{"formula": "TiNbCo4Al2", "sg": "Pmm2, no. 25", "case": "-2% strain applied along the [001] axis", "xc": "PET-OMat-S (machine-learned potential)", "mean atomic volume [A^3/atom]": 13.0}